DFT results

At the one-shot HSE06 on r²SCAN+rVV10 orbitals and geometries level, a free-standing (101)-cut membrane of rutile-structured TiO2 (P42/mnm) comprising 2 cationic layers (bare) (remark: not checked against measurements; these methods wrongly put other TiO2 phases below rutile) shows a ΔE vs. bulk rutile (P42/mnm) of 747.0 meV per cation.